DFT results

Crystal & Space group & System & Theory & Result \\
\hline
La$_{2}$Te$_{2}$S & No. 36 & conduction-band electrons & HSE06 with spin–orbit coupling & highest power factor over relaxation time (300 K) 3.2 ×10¹⁰ W/(m K² s); highest power factor over relaxation time (600 K) 8.8 ×10¹⁰ W/(m K² s); highest power factor over relaxation time (900 K) 14 ×10¹⁰ W/(m K² s) \\
CuAlTe2 & Pm & - & r2SCAN and r2SCAN+rVV10 & highest polar longitudinal frequency 356 cm-1 \\
ordered AlSb$_{0.25}$As$_{0.75}$ & No. 215 & - & HSE06 with spin–orbit coupling & undoped Seebeck coefficient (600 K) -385 μV/K; undoped Seebeck coefficient (900 K) -228 μV/K \\
LaBiO$_{4}$ & No. 14 & - & r²SCAN & mean phonon frequency (La) 133 cm-1; mean phonon frequency (Bi) 154 cm-1; mean phonon frequency (O) 375 cm-1 \\